Simulation summary

Formula & Case & Functional & Remark & Result \\
\hline
borophosphosilicate glass (Si28B6P4O75, B:P:Si = 3:2:14) & reaction B-O + H2 → B-H + H-O of one molecule with one B-O bond, at one 1.35 Å bond picked as typical, with the attacked B bonded to 3 O, and the leaving O to 1 B and 1 Si at an angle of 142° to the bond, before the molecule comes & r²SCAN+rVV10 & the glass is a bond-switching model & Bader charge on the attacked B atom 2.43 e; AIM charge on the departing oxygen atom -1.62 e \\
amorphous SiBCN with 8% H (modelled as Si28B24N54C8H10) & reaction B-C + HF → B-F + H-C of one molecule with one B-C bond, at one 1.55 Å bond picked for a low transition state, with the attacked B bonded to 2 N and 1 C, and the leaving C to 3 B and 1 Si at angles of 93°, 99° and 105° to the bond, before the molecule comes & r²SCAN+rVV10 & the glass is a bond-switching model & Bader charge on the attacked B atom 2.17 e; AIM charge on the departing carbon atom -2.58 e \\